Sc$_2$Te$_3$ (R-3c), (0001)-oriented surface by r2SCAN+rVV10 → E$_{surf}$ 0.16 J/m2
Ge5C2F2 (P-1) by r2SCAN+rVV10 → ρ$_{calc}$ 4.52 g/cm³, E$_{hull}$ (compound itself excluded from the hull) 85 meV/atom, atomisation energy per atom 4.82 eV per atom, electronic density of states at the Fermi level N(E$_F$) 0.02 per eV per atom
Re$_2$Mo$_2$H$_3$ (Pbam) by r2SCAN → V/N 9.4 Å3/atom
HfCuY$_2$O$_6$ (Pbcn) by r2SCAN → calculated E$_g$ 1.13 eV
TaSc$_2$CuN$_4$ (P2$_1$/m) by r2SCAN → calculated E$_g$ 0.99 eV
CoMoMg (P4mm) by r2SCAN (remark: the magnetic order is undecided) → net magnetization 0.47 μB/atom
Ni6GaAl (P4/mmm) by r2SCAN → modulus of rigidity 96 GPa, Young's modulus 249 GPa
Mo$_2$ZnO$_7$ (R-3) by AFQMC on cohesion (with the RPA's size correction) → cohesive energy from auxiliary-field quantum Monte Carlo 5.20 eV per atom, relative correlation contribution to the cohesive energy 56 %